Computed values

| Crystal | System | Theory | Remark | Result |
|---|---|---|---|---|
| one NH3 molecule on free-standing monolayer h-BN with a triangular nine-atom hole (six B and three N) whose 9 rim atoms each carry one H | at its physisorption site | r2SCAN+rVV10 | - | COM distance from the sheet midplane 1.54 Å; in-plane separation between the molecular center of mass (COM) and the center of the defect 0.67 Å; angle between the line from the molecule's N to the mean of its H and the normal that points away from the sheet 53 degrees; molecular Bader charge 0.01 e; closest N(molecule)···H(sheet) contact 2.37 Å; closest H(molecule)···N(sheet) contact 2.52 Å |
| HF/SiO$_2$ (single molecule on a pristine free-standing hexagonal bilayer) | at its physisorption site | r2SCAN+rVV10 | - | COM distance from the sheet midplane 3.77 Å; angle between the line from the molecule's F to its H and the normal that points away from the sheet 117 degrees; molecular Bader charge -0.03 e; closest H(molecule)···O(sheet) contact 1.86 Å; F-H bond length in the molecule 0.939 Å; maximum displacement magnitude u$_{max}$ among sheet atoms 0.17 Å |
| one NH3 molecule on free-standing graphene with a six-atom hole (one ring) | dissociated and chemisorbed | r2SCAN+rVV10 | one such state, which may not be the lowest | COM distance from the sheet midplane 0.00 Å; in-plane separation between the molecular center of mass (COM) and the center of the defect 1.43 Å; Bader charge of the molecule's atoms together -0.64 e; closest N(molecule)···C(sheet) contact 1.45 Å; closest H(molecule)···C(sheet) contact 1.08 Å; longest N-H distance between the molecule's formerly bonded atoms 2.559 Å |
| one H2 molecule on free-standing pristine monolayer InSe | at its physisorption site | r2SCAN+rVV10 | - | COM distance from the sheet midplane 5.65 Å; acute angle between the molecule's axis and the sheet's normal 77 degrees; molecular Bader charge 0.00 e; closest H(molecule)···Se(sheet) contact 3.47 Å; H-H bond length in the molecule 0.743 Å; maximum displacement magnitude u$_{max}$ among sheet atoms 0.01 Å |